First-principles data

## single Se atom on a freestanding h-BN monolayer with one B vacancy, at the penetration transition state
HSE06-D3(BJ) on r2SCAN+rVV10 geometries results
net spin moment: 1 μB
calculated gap between the filled and empty levels at Γ (in a periodic sheet of 71 atoms): 1.75 eV

## near-interface H interstitial in the o-Hf0.5Zr0.5O2(100)/a-SiO2 stack, 4.1 Å into the orthorhombic Hf0.5Zr0.5O2 from interface 1, bonded to 1 O at charge +1, bonded to 1 Hf + 1 Zr at charge -1
hybrid DFT (HSE06) results
remark: one site in one model
net spin moment (charge state -1): 0.00 μB
length of the H atom's shortest bond, to Zr (charge state -1): 1.877 Å
intrinsic atomic orbital (IAO) charge of the H atom (charge state -1): -0.21 e

## oxygen vacancy (V_O) close to the interface between amorphous HfO2 and amorphous InGaZnO4, a-HfO2 side, 1.8 Å from interface 2, site with 3 Hf nearest neighbors
hybrid DFT (HSE06) results
remark: one site in one model; the carrier is trapped on other atoms nearby
net spin moment (charge state 0): 0.00 μB
shortest distance across the vacancy, Hf-Hf (charge state 0): 3.66 Å

## Si on C's site near the interface of SiO2 on 4H-SiC(11-20), 6.8 Å into the 4H-SiC from interface 2, at a site bonded to 4 Si
hybrid DFT (HSE06) results
remark: one site in one model
net spin moment (charge state +1): 1 μB
length of the Si atom's shortest bond, to Si (charge state +1): 2.163 Å
intrinsic atomic orbital (IAO) charge of the Si atom (charge state +1): -0.12 e
largest Hirshfeld spin of one atom, on Si (charge state +1): 0.23 μB

## oxygen vacancy with 2 incorporated hydrogen atoms near the interface of amorphous Al2O3 on amorphous InGaZn4O7, 6.4 Å into the a-InGaZn4O7 from interface 1
hybrid DFT (HSE06) results
remark: one site in one model; the passivant doesn't stay bonded at the defect
net spin moment (charge state +2): 0.00 μB

## C_Se point defect in 1L Janus MoSSe (2H), free-standing
hybrid DFT (HSE06) results
remark: such sites, shapes and spins missed their lab check
net spin moment (charge -1): 1 μB
distance from the C atom to its nearest neighbour, Mo (charge -1): 2.03 Å
Bader charge of the C atom (charge -1): -0.96 e

## V_Si near the interface of a pseudomorphic Si0.5Ge0.5 epilayer on Si(001), 0.7 Å from interface 1 on the Si0.5Ge0.5 side, at a site with 2 Ge and 2 Si nearest neighbours
hybrid DFT (HSE06) results
remark: one site in one model
net spin moment (charge state -1): 1 μB
shortest distance across the vacancy, Si-Si (charge state -1): 2.74 Å
largest Hirshfeld spin of one atom, on Ge (charge state -1): 0.21 μB

## V_O + N near the interface of a-HfO2 on a-InGaZn4O7, 0.2 Å into the a-HfO2 from interface 1
hybrid DFT (HSE06) results
remark: one site in one model
net spin moment (charge state +3): 2 μB
length of the N atom's shortest bond, to O (charge state +3): 1.239 Å
intrinsic atomic orbital (IAO) charge of the N atom (charge state +3): -0.16 e
largest Hirshfeld spin of one atom, on N (charge state +3): 1.13 μB

## O_i point defect near the interface of a-HfO2 on a-In3GaZn2O8, 0.9 Å into the amorphous HfO2 from interface 1, bonded to 2 Hf + 1 O at charge +1, bonded to 1 Hf + 1 In + 1 Zn at charge -2
hybrid DFT (HSE06) results
remark: one site in one model
net spin moment (charge state 0): 0.00 μB
length of the O atom's shortest bond, to O (charge state 0): 1.448 Å
intrinsic atomic orbital (IAO) charge of the O atom (charge state 0): -0.45 e

## substitutional Mo on the Pt site in freestanding 1T-PtSe2 monolayer
hybrid DFT (HSE06) results
remark: such sites, shapes and spins missed their lab check
net spin moment (charge +1): 1 μB
distance from the Mo atom to its nearest neighbour, Se (charge +1): 2.40 Å
Bader charge of the Mo atom (charge +1): 1.31 e
net spin moment (charge 0): 2 μB
distance from the Mo atom to its nearest neighbour, Se (charge 0): 2.49 Å
Bader charge of the Mo atom (charge 0): 1.32 e

## Si dangling bond bonded to two Si atoms and one Ge atom near the interface of a HfO2/SiO2 gate stack on strained Si0.75Ge0.25(001), Si0.75Ge0.25 at the in-plane lattice constant of Si, 0.5 Å deep in Si0.75Ge0.25, from interface 1 at its top (001) face bordering SiO2
hybrid DFT (HSE06) results
remark: one site in one model
net spin moment (charge state 0): 1 μB
length of the Si atom's shortest bond, to Si (charge state 0): 2.346 Å
intrinsic atomic orbital (IAO) charge of the Si atom (charge state 0): -0.02 e
largest Hirshfeld spin of one atom, on Si (charge state 0): 0.59 μB

## interstitial H near the interface of pseudomorphic Al0.25Ga0.75N on GaN(0001), 2.5 Å into the Al0.25Ga0.75N from interface 1, the Ga face, (0001), of GaN against Al0.25Ga0.75N, bonded to 1 N at charge +1, bonded to 3 Ga at charge -1
hybrid DFT (HSE06) results
remark: one site in one model
net spin moment (charge state +1): 0.00 μB
length of the H atom's shortest bond, to N (charge state +1): 1.006 Å
intrinsic atomic orbital (IAO) charge of the H atom (charge state +1): 0.25 e